Computed values

strontium titanate (SrTiO3) (space group #167), self-trapped hole (STH) by r2SCAN (remark: By its imaginary polar vibration the perfect crystal would distort at 0 K, and these numbers are for the undistorted form) -> polaron stabilization energy 0.20 eV, energy level above the valence band maximum 0.98 eV, lattice deformation energy 0.78 eV, hopping energy barrier E_hop 0.15 eV
Hf1 S3 Sn1 (space group #62), excess electron self-trapped as a small polaron by r2SCAN+rVV10 (remark: no self-trapped carrier was found) -> polaron stabilization energy 0.00 eV
Ba2BiSbO6 (space group C2/m), self-trapped electron by r2SCAN (remark: no self-trapped carrier was found) -> polaron stabilization energy 0.00 eV
Ba1 F7 Ta1 (space group #205), self-trapped hole (STH) by r2SCAN -> polaron stabilization energy 1.89 eV, energy level above the valence band maximum 4.39 eV, lattice deformation energy 2.50 eV